Calculated properties

Compound; Space group; System; Method; Remark; Result
diamond cubic Si; Fd-3m; Sb on Si's site next to interstitial N, charge +1, Cs symmetry, local vibrational mode: the highest of 2; r2SCAN meta-GGA; -; "mode kinetic energy fraction on the defect N 0.77; fractional contribution to the mode kinetic energy from a Si neighbour 1.73 Å away from the N of the defect 0.08; fractional contribution to the mode kinetic energy from a Si neighbour 1.74 Å away from the N of the defect 0.08; fractional contribution to the mode kinetic energy from a Si neighbour 1.77 Å away from the N of the defect 0.06; angular deviation from ⟨111⟩ of the motion of the nitrogen atom in the defect 12 deg"
4H-carborundum; P63mc; H interstitial defect adjacent to a substitutional Mg impurity at the Si site, 4H polytype, charge 0, C1 but nearly Cs symmetry, local vibrational mode: the highest of 3, mainly a stretch of C-H; r2SCAN meta-GGA; -; "mode kinetic energy fraction on the defect H 0.94; fractional contribution to the mode kinetic energy from a C neighbour 1.08 Å away from the H of the defect 0.06; polar angle θ of the displacement relative to c (defect H) 18 deg"
beta-trisilicon tetranitride; P63/m; N interstitial, charge +2, Cs symmetry, local vibrational mode: the only one, mainly a stretch of N-N; r2SCAN meta-GGA; -; "mode kinetic energy fraction on the defect N 0.55; mode kinetic energy fraction on N at 1.17 Å from the defect's N 0.45; polar angle θ of the displacement relative to c (defect N) 89 deg"
alpha-quartz SiO2; P3221; Ge on Si's site next to interstitial H, charge +1, C1 symmetry, local vibrational mode: the 2nd highest of 2, a bend or wag of H across its bond to O; r2SCAN meta-GGA; "less sure, as it changed much in a smaller cell; may lie within the host's longitudinal optical band"; "mode kinetic energy fraction on the defect H 0.81; fraction of the mode's kinetic energy on one O atom 0.99 Å from the defect H atom 0.08; polar angle θ of the displacement relative to c (defect H) 59 deg"
monoclinic hafnium(IV) oxide; P21/c; N interstitial defect adjacent to a substitutional Si impurity at the Hf site, charge +2, C1 symmetry, local vibrational mode: the 4th highest of 4, mainly a stretch of O-Si; r2SCAN meta-GGA; may lie within the host's longitudinal optical band; "fraction of the mode's kinetic energy on one O atom 1.68 Å from the defect Si atom 0.31; mode kinetic energy fraction on the defect Si 0.23; fraction of the mode's kinetic energy on one O atom 1.64 Å from the defect Si atom 0.06; fraction of the mode's kinetic energy on one O atom 1.74 Å from the defect Si atom 0.04; fraction of the mode's kinetic energy on one O atom 1.32 Å from the defect N atom 0.04; fraction of the mode's kinetic energy on one O atom 1.31 Å from the defect N atom 0.03"
wurtzite gallium mononitride; P63mc; N interstitial adjacent to a H interstitial defect, charge +1, C1 symmetry, local vibrational mode: the 7th highest of 7, in a phonon gap; r2SCAN meta-GGA; -; "mode kinetic energy fraction on the defect N 0.53; mode kinetic energy fraction on N at 1.34 Å from the defect's N 0.15; fraction of the mode's kinetic energy on a nearby Ga atom (larger contribution of 2 such atoms) 0.14; mode kinetic energy fraction on the defect H 0.03; fractional contribution to the mode kinetic energy from a Ga neighbour 1.98 Å away from the N of the defect 0.02; fractional contribution to the mode kinetic energy from a Ga neighbour 1.97 Å away from the N of the defect 0.02"